Q: What does SCAN give for Ga3Al3N5P (P3m1)?
A: The electronic density of states near the Fermi level (within about 0.4 eV) is 0.041 states/eV per atom.

Task: estimate the r2SCAN meta-GGA result for Mg substituting for Ga in β-HGaO2 (Pmn21) (1 in 8).
Answer: lattice parameter along the a axis 2.977 Å, unit cell dimension b 4.387 Å, c-axis length 4.891 Å, mean dopant–neighbour distance over the 6 closest atoms 2.062 Å and per-atom volume change ΔV/V0 1.173 %

Task: estimate the DFT (PBEsol) result for MgCdZn2O4(0 1 0) surface (Cm, monoclinic) (slab thickness = 5.0 Å).
Answer: surface energy 1.04 J m⁻²

Q: What does DFT (PBEsol) give for TiMnGa2 (Pmmm, orthorhombic)?
A: The electronic density of states near the Fermi level (within about 0.2 eV) is 0.715 states/eV per atom, the average Fermi velocity is 3.204 10⁵ m/s, the spin polarization near the Fermi level is 14.48 % and the largest on-site spin moment is 2.372 μ_B.

Task: estimate the DFT-LDA result for HfTa2Si6(0 0 1) surface (C222, orthorhombic) (slab thickness = 6.6 Å).
Answer: computed Eg 0.00 eV

Task: estimate the PBE+D3(BJ) result for ε-In2S3(0001) surface (slab thickness = 5.9 Å).
Answer: valence band maximum below the vacuum level 5.99 eV

Q: What does MEAM (force field) give for α′-FeCo?
A: The modulus of rigidity (Hill average) is 83.08 GPa, the E_Hill is 220.8 GPa, the enthalpy of mixing ΔH_mix with respect to pure Im-3m iron and Im-3m cobalt is -68.51 meV atom⁻¹, the Poisson's ratio (Voigt–Reuss–Hill average) is 0.329, the polycrystalline longitudinal elastic wave velocity vl is 6.321 km/s and the polycrystalline transverse sound velocity is 3.191 km/s.

Task: estimate the DFT (PBEsol) result for the (0001) surface of GaAlO3 (R-3) (13.3 Å film).
Answer: CBM depth below vacuum 2.90 eV

Task: estimate the DFT (PBE) result for a V_Sr^0 center in SrScIr4 (F-43m, cubic) (24-site supercell).
Answer: electronic density of states near the Fermi level (within about 0.4 eV) 0.747 states/eV per atom

Q: What does DFT (PBEsol) give for rock-salt MgS(0 0 1) surface (slab thickness = 7.8 Å)?
A: The mean nearest-neighbour distance is 2.542 Å, the vertical distance between the film's topmost and bottommost nuclei is 5.308 Å and the minimum atomic pair distance r_min is 2.491 Å.

Task: estimate the PBE+D3(BJ) result for chalcopyrite CuAlTe2(1 1 0) surface (slab thickness = 6.4 Å) (remark: doubtful: the gap is so narrow that the bands may be crossed or inverted).
Answer: computed minimum direct band gap 0.300 eV
In experiments on bulk CuAlTe2 (I-42d), the band gap is 2.06 eV.

Q: What does DFT (PBEsol) give for Zn2SeTe (P3m1, trigonal)?
A: The lattice parameter along the a axis is 4.128 Å and the c-axis length is 6.780 Å.

Q: What does DFT-LDA give for Pt2GeSi(1 0 0) surface (Pmn21, orthorhombic) (slab thickness = 3.6 Å)?
A: The computed Eg is 0.00 eV.

Task: estimate the PET-MAD-S 1.6 (machine-learned potential) result for Pb3S2Se(11-20) surface (P-3m1, trigonal) (slab thickness = 6.4 Å).
Answer: surface energy 0.62 J m⁻²

Task: estimate the revPBE result for a Se_Mo^0 center in WMoSe3Te (P3m1, trigonal) (24-atom cell, chemical potentials of the pure elements) (remark: doubtful: it includes the strain energy of another functional's geometry).
Answer: ΔEf 5.01 eV

Q: What does r2SCAN+D3(BJ) give for a sheet of Cd2I3Cl (R-3m) (2 layers)?
A: The mean nearest-neighbour distance is 2.871 Å, the thickness between the outermost atoms is 10.43 Å and the mean layer spacing is 6.886 Å.

Task: estimate the r2SCAN meta-GGA result for a H_i^0 center in Hf2Ta3C5 (C2/m, monoclinic) (30-site supercell).
Answer: largest host-atom relaxation distance 0.115 Å

Task: estimate the DFT (PBE) result for InGa2AlSb4 (Cm, monoclinic).
Answer: formation enthalpy -0.14 eV per atom

Q: What does DFT (PBEsol) give for CuPt-ordered In2SbAs (R3m)?
A: The lattice parameter along the a axis is 4.462 Å, the c-axis length is 21.87 Å, the ρ_calc is 5.633 g cm⁻³, the mean nearest-neighbour distance is 2.686 Å and the minimum atomic pair distance r_min is 2.636 Å.

Task: estimate the rev-vdW-DF2 result for Mo2S3Se (P21/m, monoclinic).
Answer: hole effective mass (harmonic mean over directions) 0.865 m0

Task: estimate the DFT (PBEsol) result for In4Ga4Se6TeS (Amm2, orthorhombic).
Answer: ρ_calc 5.743 g cm⁻³, mean nearest-neighbour distance 2.593 Å, lattice parameter along the a axis 6.296 Å, unit cell dimension b 11.22 Å, c-axis length 11.23 Å and mean Te–neighbor distance (2 nearest neighbors) 2.628 Å

Task: estimate the DFT (PBE) result for a Sb_Ta center (next to 6 N) in Ta3CN2 (P-6m2, hexagonal) (1 out of 12).
Answer: lattice parameter along the a axis 3.008 Å, c-axis length 8.726 Å, mean dopant–neighbour distance over the 6 closest atoms 2.413 Å and per-atom volume change ΔV/V0 2.286 %

Q: What does PBE+U give for vanadium on the titanium site in Ti3MnO8 (P63mc, hexagonal) (1 out of 6)?
A: The total spin moment per cell is 7 μ_B and the largest on-site spin moment is 3.198 μ_B.

Task: estimate the DFT (PBEsol) result for the (311) surface of fluorite-type CoSi2 (Fm-3m) (8.0 Å film).
Answer: mean nearest-neighbour distance 2.277 Å, vertical distance between the film's topmost and bottommost nuclei 7.041 Å and minimum atomic pair distance r_min 2.259 Å

Task: estimate the DFT (PBE) result for the (110) surface of CoPtAl2 (P4/mmm) (6.4 Å film).
Answer: total magnetic moment per atom 0.06 Bohr magnetons per atom

Task: estimate the PET-OMAD-S (machine-learned potential) result for LiAlS2 (R3m, rhombohedral).
Answer: elastic stiffness coefficient c44 13.55 GPa

Task: estimate the DFT-LDA result for a V_Si^0 center (site 4 of 4) in SnSi4C5 (P3m1, trigonal) (30-site supercell) (remark: doubtful).
Answer: total spin moment per cell 0.236 μ_B and largest on-site spin moment 0.068 μ_B

Q: What does PBE0@PBE give for γ-TaNO(0 0 1) surface (slab thickness = 19.2 Å)?
A: The CBM depth below vacuum is 3.58 eV.

Q: What does DFT (PBEsol) give for an As_P center (site 6 of 6) in GaAl5P6 (Pm, monoclinic) (1 out of 12)?
A: The lattice parameter along the a axis is 6.718 Å, the unit cell dimension b is 3.879 Å, the c-axis length is 9.490 Å, the mean dopant–neighbour distance over the 4 closest atoms is 2.427 Å and the per-atom volume change ΔV/V0 is 0.939 %.

Q: What does DFT-LDA give for a 2D form of Sb2SeTe2 (Pm, monoclinic) (1L nanosheet) (remark: doubtful)?
A: The CBM depth below vacuum is 4.71 eV.

Task: estimate the r2SCAN meta-GGA result for the (110) surface of half-Heusler TaFeSb (F-43m) (6.2 Å film).
Answer: surface energy 2.23 J m⁻²

Task: estimate the r2SCAN meta-GGA result for a Si_Sb center in half-Heusler ZrCoSb (1 out of 8).
Answer: lattice parameter along the a axis 6.035 Å, mean dopant–neighbour distance over the 4 closest atoms 2.559 Å and per-atom volume change ΔV/V0 -1.516 %